Computed values

| compound | space group | case | functional | remark | result |
|---|---|---|---|---|---|
| tetragonal Cu1 Rh2 Ru1 Sc8 | I4/mmm | - | r²SCAN | - | lowest optical phonon at the zone centre (negative if imaginary) 69.02 cm⁻¹ |
| hexagonal Ba1 Cd3 Se4 | P63/mmc | - | GGA-PBEsol | - | lowest optical phonon at the zone centre (negative if imaginary) -32.39 cm⁻¹ |
| orthorhombic In1 N1 O1 Zn1 | Pmc21 | - | LDA | - | lowest optical phonon at the zone centre (negative if imaginary) 75.63 cm⁻¹ |
| SrFI | P4/nmm | on the lattice of BaFI | GGA-PBEsol | - | lowest optical phonon at the zone centre (negative if imaginary) 51.60 cm⁻¹; mean electronic relative permittivity 3.601; long-wavelength refractive index (mean over directions) 1.898; birefringence (extraordinary less ordinary index) -0.029 |
| tetragonal Nb3 Zr5 | P4/mmm | - | PET-OMAD-S (machine-learned potential) | - | lowest optical phonon at the zone centre (negative if imaginary) 34.94 cm⁻¹ |
| tetragonal F6 Fr3 Y1 | I4/m | - | GGA-PBEsol | - | lowest optical phonon at the zone centre (negative if imaginary) -33.46 cm⁻¹; mean electronic relative permittivity 2.419; long-wavelength refractive index (mean over directions) 1.555; birefringence (extraordinary less ordinary index) 0.017 |
| cinnabar-type CdTe | P3121 | +1% uniaxial strain along [1-100], other dimensions held | PET-MAD-S 1.6+D3(BJ) (machine-learned potential) | - | lowest optical phonon at the zone centre (negative if imaginary) 25.02 cm⁻¹ |
| In4GaAs3Sb2 | R3m | +1.5% biaxial strain in the (11-20) plane, other dimensions held | GGA-PBEsol | - | lowest optical phonon at the zone centre (negative if imaginary) 26.57 cm⁻¹ |
| tetragonal Hf1 Mg1 Ti2 | P4/mmm | - | PET-MAD-S 1.6 (machine-learned potential) | - | lowest optical phonon at the zone centre (negative if imaginary) 148.3 cm⁻¹ |
| La2Mn2O3Te2 | I4/mmm | - | MACE-MPA-0 (machine-learned potential) | - | lowest optical phonon at the zone centre (negative if imaginary) 67.86 cm⁻¹ |
| tetragonal Co1 Fe2 Ge1 | P4/mmm | - | r²SCAN | doubtful | lowest optical phonon at the zone centre (negative if imaginary) 163.3 cm⁻¹ |
| rhombohedral Hf2 In1 N1 | R-3m | - | GGA-PBEsol | - | lowest optical phonon at the zone centre (negative if imaginary) 83.46 cm⁻¹; resistivity from phonons at 300 K (in the basal plane) 20.83 μΩ cm; resistivity from phonons at 300 K (along c) 24.22 μΩ cm; electron-phonon coupling constant λ 0.344; electrons' mean free path at 300 K 8.815 nm |